We ran r2SCAN+rVV10 on TaNbCS2 in P3m1 and found that its imaginary dielectric function ε2 (interband only) at 0.5 eV is 54, its imaginary dielectric function ε2 (interband only) at 0.75 eV is 22, its imaginary dielectric function ε2 (interband only) at 1 eV is 6.7, its imaginary dielectric function ε2 (interband only) at 1.25 eV is 3.9, its imaginary dielectric function ε2 (interband only) at 1.5 eV is 3.2 and its imaginary dielectric function ε2 (interband only) at 2 eV is 3.4.
When As10Te3 in R-3m, no. 166 is calculated with r2SCAN+rVV10, the modulus of elasticity in shear is 25.5 GPa, the E is 63.3 GPa, the Poisson's ratio ν is 0.24, the crystal density is 6.00 g/cm^3, the K is 30.4 GPa and the universal anisotropy index (5G_V/GR + KV/KR − 6) is 3.8.
We ran r2SCAN on Fe3Nb2Ge in P63/mmc, no. 194 and found that its volume is 13.9 Å³ per atom.
When K2ZnMnF6 in Fm-3m is calculated with r2SCAN+U, the antiferromagnetic-to-paramagnetic transition temperature is 2.0 K, the molecular-field ordering temperature is 5.5 K, the asymptotic Curie temperature is -16 K, the magnon bandwidth W is 1.1 meV, the max. magnon speed is 0.69 km s⁻¹ and the lowest spin-wave speed c_min is 0.11 km s⁻¹.
We ran r2SCAN on Sc4ON3 in Pm-3m, no. 221 and found that its bulk modulus B is 211 GPa.
When La2SbS5 in Pbam, no. 55 is calculated with r2SCAN, the imaginary dielectric function ε2 (interband only) at 0.5 eV is 0.26, the imaginary dielectric function ε2 (interband only) at 0.75 eV is 1.4, the imaginary dielectric function ε2 (interband only) at 1 eV is 1.8, the imaginary dielectric function ε2 (interband only) at 1.25 eV is 1.9, the imaginary dielectric function ε2 (interband only) at 1.5 eV is 3.7 and the imaginary dielectric function ε2 (interband only) at 2 eV is 4.5.
We ran r2SCAN on Ti2Pr2O5S2 in I4/mmm, no. 139 and found that its bulk modulus divided by modulus of rigidity is 2.23, its vl is 6.54 km s⁻¹, its S-wave velocity VS is 3.46 km s⁻¹, its mean acoustic wave velocity is 3.87 km s⁻¹, its Debye temp. is 458 K and its κ_min is 1.2 W/m-K.
We ran r2SCAN on Sn2Au3PdLa2 in P3m1, no. 156 and found that its volume is 23.6 Å³ per atom.
We ran r2SCAN on Y2Co3CuGe4 in P-4m2 and found that its volume is 15.9 Å³ per atom.
We ran r2SCAN on CoBa2LiH6 in P-3m1, no. 164 and found that its net magnetization is 0.00 μB/atom.
We ran r2SCAN+U+rVV10 on SnMoO2 in P2/c and found that its occupation n_5s per Sn atom is 1.5, its centroid of the occupied Sn 5s PDOS (EF = 0) is -6.43 eV, its occupation n_5p per Sn atom is 1.8, its centroid of the occupied Sn 5p PDOS (EF = 0) is -4.12 eV, its occupation n_4d per Mo atom is 4.1 and its centroid of the occupied Mo 4d PDOS (EF = 0) is -3.63 eV.
We ran r2SCAN on Ni2Cu in Immm and found that its plasma energy is 6.33 eV, its rms Fermi velocity ⟨v_F²⟩^(1/2) is 3.82 ×10⁵ m/s, its ρλ is 6.65 ×10⁻¹⁶ Ω m², its plasma frequency along the direction where it is lowest is 6.16 eV, its maximum plasma frequency is 6.63 eV and its resistivity × MFP along the best axis is 5.60 ×10⁻¹⁶ Ω m².
We ran r2SCAN+U on CeCrTiO6 in P42nm and found that its mean Cr spin moment together with the spin it induces in its surroundings is 2 μ_B.
We ran r2SCAN on Bi2Rh3La in P21/m, no. 11 and found that its E_form is -0.45 eV per atom.
We ran r2SCAN on Zn2NiY in Cmcm, no. 63 and found that its modulus of elasticity in shear is 31.4 GPa, its E is 84.5 GPa, its Poisson's ratio ν is 0.35, its crystal density is 6.90 g/cm^3, its K is 88.6 GPa and its universal anisotropy index (5G_V/GR + KV/KR − 6) is 2.8.
When NiAg2NaCl6 in P1, no. 1 is calculated with r2SCAN+U, the distance to the convex hull is 40 meV atom⁻¹ and the crystal density is 3.78 g/cm^3.